1. Mg3CdCu6Ga2 in P3m1: r2SCAN+D4 (remark: doubtful: it includes the strain energy of another functional's geometry) excess enthalpy over a mechanical mixture of P63/mmc Mg2Cu3Ga and P63/mmc Cd2Cu3Ga -6.681 meV per atom